Simulation summary

[r2SCAN] manganese tantalum oxide (MnTa₁₅O₄₁) (space group C2) (remark: the magnetic order is undecided): total magnetic moment per atom = 0.00 μB/atom
[HSE06] KPb₄(AsO₄)₃ (space group P6₃): computed minimum direct band gap = 4.73 eV, computed Eg (with SOC) = 4.44 eV
[r2SCAN] barium calcium hydride (Ba₂CaH₆) (space group Fm-3m): V/N = 17.0 Å^3/atom
[r2SCAN] magnesium ruthenium iridium silicide (Mg₂RuIrSi₂) (space group P-4m2): total magnetic moment per atom = 0.00 μB/atom
[r2SCAN+rVV10] α-disodium disulfide: ρ_calc = 2.10 g/cc, energy relative to competing phases = -12 meV per atom, cohesive energy per atom = 3.12 eV/atom; vs experiment: density = 2.01 g/cm³ (α, Na2O2 type)
[r2SCAN+rVV10] RbLiBa2Hg2Se2S2F2 (space group C2/m), (010) surface (remark: may be polar): γ_surf = 0.89 J m⁻²
[r2SCAN+rVV10] Zn₂NCl (space group Pna2₁): bulk modulus B = 57 GPa
[r2SCAN] niobium-germanium (Nb₃Ge) (space group P4₂/n), V_{Nb}⁰: total magnetic moment change ΔM upon vacancy formation = 0.00 μ_B
[r2SCAN+rVV10] Ba₃SbTe (space group P3m1) (remark: the magnetic order is undecided): total magnetic moment per atom = 0.20 μB/atom
[r2SCAN] intermetallic OsPd₁₁Au₄Sn₁₆(1 0 0) (space group C2/m): γ_surf = 0.92 J m⁻²
[HSE06] Sb2(PO4)2(P2O7) (space group P-3): computed energy gap = 3.54 eV
[HSE06] C₄H₄I₂ (space group P-1): computed minimum direct band gap = 3.66 eV, computed Eg (with SOC) = 3.44 eV